Simulation summary

| Formula | Space group | Theory | Result |
|---|---|---|---|
| Fe1 Nb1 Ni1 Ru1 | Pmmm, no. 47 | r2SCAN meta-GGA | colour CIELAB (L*) 84; colour CIELAB (a*) 0.00; colour CIELAB (b*) 0.00; colour CIELAB (C*) 1 |
| SrIrZnGa | R3m | r2SCAN meta-GGA | mean Bader basin volume (Sr) 21.2 Å³; mean Bader basin volume (Ir) 29.9 Å³; mean Bader basin volume (Zn) 19.8 Å³; mean Bader basin volume (Ga) 18.4 Å³ |